crystal; symmetry; system; method; remark; result
(111) facet of NiSi, Ni/Si-terminated, with adsorbed NO; -; A = 1.16 nm²; rev-vdW-DF2; the surface itself rearranges; "φ (coverage 6.9 nm⁻²) 6.40 eV; q_Bader per adsorbate (average, 6.9 nm⁻²) -2.07 e; φ (coverage 8.6 nm⁻²) 6.27 eV; q_Bader per adsorbate (average, 8.6 nm⁻²) -1.61 e"
Br-covered Cu(100) at a coverage of 3.9 Br atoms/nm², starting from the clean surface; -; cell area 1.01 nm²; rev-vdW-DF2//r2SCAN+rVV10; r2SCAN+rVV10 missed its lab check on level shifts; "work function 4.89 eV; Δφ vs. the unmodified surface 0.13 eV"
adlayer of NbCp on Si-terminated NbSi2(10-12); -; A = 2.05 nm²; rev-vdW-DF2; the surface itself rearranges; "φ (coverage 2.0 nm⁻²) 3.98 eV; q_Bader per adsorbate (average, 2.0 nm⁻²) 0.57 e; φ (coverage 2.4 nm⁻²) 3.94 eV; q_Bader per adsorbate (average, 2.4 nm⁻²) 0.56 e; φ (coverage 2.9 nm⁻²) 3.92 eV; q_Bader per adsorbate (average, 2.9 nm⁻²) 0.53 e"
atomic Al on the Al-terminated Al3Ti(110) surface; -; A = 1.4 nm²; rev-vdW-DF2; -; "φ (coverage 0.7 nm⁻²) 4.36 eV; q_Bader per adsorbate (average, 0.7 nm⁻²) 0.03 e; φ (coverage 2.1 nm⁻²) 4.30 eV; q_Bader per adsorbate (average, 2.1 nm⁻²) -0.03 e; φ (coverage 4.3 nm⁻²) 4.43 eV; q_Bader per adsorbate (average, 4.3 nm⁻²) -0.01 e"
TiSi (titanium monosilicide); Pnma; freestanding nanowire (growth direction [010], diameter 0.45 nm), wire stoichiometry Ti2Si2, 4 atoms in the 1D unit cell; RPBE on rescaled r2SCAN geometries; this method missed its lab check on elements' work functions; work function 3.71 eV
clean (0001) surface of ruthenium; -; full inhibitor layer of trimethylamine (bound by NMe3 → C3H8N* + ½ H2), 3.2 molecules per nm² in a 1.57 nm² surface cell; r2SCAN+rVV10; -; work function 2.68 eV
initially bare Au(100), after adsorbing 17.8 Br per nm²; -; 1.34 nm² cell; RPBE//r2SCAN+rVV10; "a rebuilt layer, which a real surface needn't reach; r2SCAN+rVV10 missed its lab check on level shifts"; "work function 6.00 eV; Δφ vs. the unmodified surface 1.15 eV"
Mo3Al; Pm-3n; freestanding nanowire (growth direction [100], diameter 0.79 nm), wire stoichiometry Al4Mo12, 16 atoms in the 1D unit cell; PBEsol on rescaled r2SCAN geometries; this method missed its lab check on elements' work functions; work function 4.19 eV